Computed values

r²SCAN+rVV10 gives benzotriazole adsorbed on amorphous SiO2 with 4.1 F per nm² (associative (non-dissociative) adsorption at 0.69 nm⁻²) (remark: one small patch, and a learned potential made the glass; the surface is metastable, as it has a lower form) a shortest nonbonded N···Si distance between adsorbate N and surface Si of 2.88 Å and a largest N-N bond length change upon adsorption of -0.011 Å.